monoclinic LuScCF₂ (C2/m) was studied in BEEF-vdW, where its E_f equals -2.5 eV/atom.